Simulation summary

According to PBE, HgZnSeTe (space group R3m) (+2% uniaxial strain along [11-20]) (remark: without LO-TO splitting) has a highest optical phonon frequency at Γ of 193 cm-1.